| Formula | Symmetry | Case | Theory | Remark | Result |
|---|---|---|---|---|---|
| Al2PAs | P-4m2 | - | r2SCAN+D3(BJ) | - | computed band gap 1.58 eV |
| Ga2AlInN2As2 | P3m1 | - | r2SCAN+rVV10 | - | density of states within about 0.2 eV of the Fermi level 0.173 states/eV per atom |
| NiAuCu2In2 | P-6m2 | - | PET-OMat-S (machine-learned potential) | without LO-TO splitting | highest zone-center phonon frequency 193 cm⁻¹ |
| K2LiVS4 | Fddd | under biaxial strain of +1% in the (001) plane | DFT-PBEsol | - | longest distance from V to its first shell of neighbours 2.149 Å; strain normal to the (001) plane -0.657 % |